Simulation summary

When CoMgIn3 (space group Pm-3m, cubic) is calculated with OFR2 (remark: doubtful: it includes the strain energy of another functional's geometry), the heat of formation is 0.1 eV per atom.